According to transition-state theory on r2SCAN+rVV10, the reaction O-H* + Mo(cht)(CO)3 → O-Mo(CO)3(cht·H)* (Mo(cht)(CO)3 = tricarbonyl(cycloheptatriene)molybdenum) on amorphous MoO₃ with 4.1 OH/nm² (model of the native oxide on Mo) (1.46 nm² cell, gas at 10 Pa) (remark: this method missed its lab check on sticking probabilities; an electron probably moves on adsorption; its electronic state is in doubt; one patch of a glass that a learned potential made; with estimated vibrations) has a lg(A/s⁻¹) for the forward reaction of the adsorbed reactant, T = 250 °C of 12.0 and a log10(k/s⁻¹) from the adsorbed state at 250 °C of -7.7.
At the HSE06 (relaxed in HSE06) level, the nitrogen-on-oxygen substitutional defect in In₂O₃ (amorphous) (at an O site originally bonded to In at 2.12 Å, In at 2.12 Å, In at 2.18 Å, In at 2.25 Å) (remark: a learned potential made the glass; not checked against measurements, and a related check on crystals missed; one site in one model) shows a (0/+) level's depth below the conduction band minimum of 0.25 eV, a (-/0) level's depth below the conduction band minimum of 1.09 eV, a (-/+) level relative to the valence band maximum of 1.47 eV, a (0/+) level relative to the valence band maximum of 1.89 eV and a (-/0) level relative to the valence band maximum of 1.05 eV.
According to r2SCAN with HSE06 band edges, a Br dopant on an O site (Br_O) in rutile tin(IV) oxide (with the pure elements as reservoirs) (remark: not converged with the cell's size; not checked against measurements) has a ΔH_f (E_F = E_VBM + E_g/2) of 4.23 eV and an equilibrium charge state for a mid-gap Fermi level of 1 e.
According to rev-vdW-DF2//r2SCAN+rVV10, the reaction O-[C3H9Si]* + Ru(EtCp)2 → O-Ru(EtCp)* + [C3H9Si]EtCp (Ru(EtCp)2 = bis(ethylcyclopentadienyl)ruthenium) at a full inhibitor layer of (dimethylamino)trimethylsilane (bound by SiMe3(NMe2) + H* → SiC3H9* + C2H7N; 2.8 per nm²), less one molecule per cell, on amorphous SiO₂ surface with an OH density of 4.1 nm⁻² (1.45 nm² cell) (remark: not checked against measurements; a higher saddle may lie on the way; from a constrained structure, not a true saddle; one patch of a glass that a learned potential made; the slab has a lower form) has an apparent activation energy relative to the separated reactants of 3.25 eV and an energy barrier with respect to the adsorbed state of 3.93 eV.
At the r2SCAN-D4//PBE0-D3(BJ) level, the gas-phase reaction AsMe3 + NH3 → AsMe2(NH2) + CH4 (remark: not checked against measurements; the barrier from the reactants' complex may be much higher) shows an apparent enthalpy barrier of the single step at 298 K, relative to infinitely separated reactants of 239.8 kJ mol⁻¹.
At the HSE06 hybrid DFT level, H interstitial near the amorphous Al₂O₃/amorphous SiO₂ interface (4.9 Å into the amorphous Al2O3 from interface 2, bonded to 1 O at charge +1, bonded to 2 Al at charge -1, Fermi level at the VBM of amorphous Al2O3, against H2 molecules) (remark: one site in one model; includes a wider rearrangement of the stack; not converged with the cell's size; not checked against measurements) shows a formation energy for a defect charge of -1 of 4.19 eV.
At the HSE06 hybrid DFT level, Si,C-codoped wurtzite Al₀.₇₅Sc₀.₂₅N with 4.17% of the cation sites occupied by Si and 4.17% of the anion sites by C (stress-free, one quasi-random Al34Sc12Si2C2N46 cell, single domain) (remark: not checked against measurements) shows an elastic tensor component C11 of 335 GPa, an elastic tensor component C12 of 150 GPa, an elastic tensor component C13 of 129 GPa, an elastic tensor component C33 of 239 GPa and an elastic tensor component C44 of 110 GPa.
At the HSE06 (relaxed in HSE06) + transition-state theory with r2SCAN prefactors level, oxygen vacancy in amorphous In–Ga–Zn–O (In:Ga:Zn = 2:1:3) (162-atom sample no. 6) (remark: a learned potential made the glass; not checked against measurements) shows a log10 of the defect diffusion coefficient in cm²/s at 200 °C, with the Fermi level at the CBM and trapping at charge 0 of -15.2.